DFT results

- a-InGaZnO4 cooled at a rate of 270 × 10¹² K/s, Ga atom (bonded to 5 O at 1.85 to 2.03 Å) (the higher in coupling of 2 such), defect-free, quenched sample 3: r2SCAN with semicore states (remark: such values missed their lab check; a learned potential made the glass; the sign means little, as η is near 1) quadrupole coupling C_Q of ⁷¹Ga -12.7 MHz